DFT results

Compound & Space group & System & Functional & Remark & Result & lab value \\
\hline
monoclinic Pd2Pt2GeSi3 & Pm, #6 & Bi_Si (site 3 of 3), 8.33% Bi-doped, at a (001) biaxial strain of -1.6% (ordered structure's axes) & BLYP & - & DOS within ~0.4 eV of EF 0.310 states/eV per atom & - \\
LuAu2In & Fm-3m & Mg substituting for In, 1 in 8 & AM05 & doubtful: it includes the strain energy of another functional's geometry & substitution energy E_sub -0.5 eV & - \\
orthorhombic WTaN2 (100) & Imm2, #44 & 4.4 Å thick film & r2SCAN & - & E_vac − EF 4.2 eV & - \\
monoclinic PtHfS4 & P2/m, #10 & - & MACE-MPA-0+D3(BJ) (machine-learned potential) & without LO-TO splitting & highest Γ-point phonon frequency 340 1/cm & - \\
CdSiO3 & C2/m & (100) surface, 20.2 Å film & PBE & - & specific surface energy 0.1 J m-2 & - \\
cubic Cd2KCsCl6 & Fm-3m, #225 & - & PBEsol & - & K0 36 GPa & - \\
rhombohedral Sn2GeSi5 & R3m, #160 & B_Si (site 5 of 5), sublattice concentration 1/20 & PBEsol & doubtful: it includes the strain energy of another functional's geometry & substitution energy E_sub 0.9 eV & - \\
tetragonal CdPtSb3 & I4mm, #107 & sheet, 1L & LDA & doubtful & E_vac − EF 4.5 eV & - \\
Rb2CdI3Cl & Immm & - & PBE+D3(BJ) & - & cell volume per atom 40 Å³/atom & - \\
orthorhombic AlCuTi2 (110) & Pmmm, #47 & 6.9 Å thick film & rev-vdW-DF2 & - & E_vac − EF 4.4 eV & - \\
orthorhombic WTi & Cmmm, #65 & - & PBEsol & - & DOS within ~0.2 eV of EF 1.403 states/eV per atom; average band velocity magnitude at EF 3.981 10⁵ m/s & - \\
monoclinic Mo2W & C2/m, #12 & Pb_Mo (next to 4 Mo and 4 W), sublattice concentration 1/24 & PBE & - & DOS within ~0.4 eV of EF 0.563 states/eV per atom & - \\
monoclinic AuAgK4Sb2 & C2/m, #12 & - & PET-MAD-S 1.6 (machine-learned potential) & - & cell volume per atom 34 Å³/atom & - \\
TiO2-II (100) & - & 6.9 Å thick film & Buckingham (force field) & - & specific surface energy 2.4 J m-2 & TiO2 (rutile, P42/mnm): mean surface energy = 2.2 J/m² (anhydrous surface) \\
ZB GaAs (110) & - & 22.4 Å thick film & PBE & - & calculated energy band gap 0.6 eV & bulk GaAs (F-43m): band gap = 1.42 eV (300 K, bulk) \\
monoclinic HgP4 & P2_1/c, #14 & - & r2SCAN & - & lattice parameter along the a axis 5.507 Å; b-axis lattice constant 5.257 Å; length of lattice vector c 7.833 Å & - \\